First-principles data

β-gallium oxide (C2/m), substitutional Fe on the Ga site (Fe$_{\mathrm{Ga}}$), charge 0, spin 5/2, on the Ga site with 6 O at a mean 2.00 Å, about Cs symmetry, nucleus: Ga with 6 O at 1.94 to 2.07 Å, 3.05 Å from the atom with the most spin, mean of 2 alike | PBEsol on HSE06 geometries | ⁶⁹Ga quadrupole coupling constant: 8.64 MHz | integrated spin magnetization in the atom's Voronoi volume: 0.005 electrons
alpha-gallium nitride, Ti in an interstitial position (Ti$_{\mathrm{i}}$), charge +3, spin 1/2, about Cs symmetry, nucleus: Ga with 4 N at 1.91 to 2.01 Å, 2.81 Å from the atom with the most spin | r²SCAN on HSE06 geometries | ⁶⁹Ga quadrupole coupling constant: 24.4 MHz | integrated spin magnetization in the atom's Voronoi volume: 0.006 electrons
InGaZnO$_{4}$ (IGZO) (P2/m), Li–N defect pair (Li$_{\mathrm{Zn}}$–N$_{\mathrm{O}}$), Ga and Zn ordered in rows, charge +3, spin 1/2, on the O site with 2 Ga and 2 Zn at a mean 1.99 Å, about C1 symmetry, nucleus: Ga with 5 O at 1.84 to 2.11 Å, 2.67 Å from the atom with the most spin | HSE06 | ⁶⁹Ga quadrupole coupling constant: 28.4 MHz | η: 0.63 | integrated spin magnetization in the atom's Voronoi volume: 0.007 electrons | s contribution to the site's PAW-sphere spin magnetisation: 0.003 electrons | l = 1 component of the spin population in the atom's PAW sphere: 0.003 electrons | atomic d spin population ρ$_{d}$ (PAW sphere): 0.003 electrons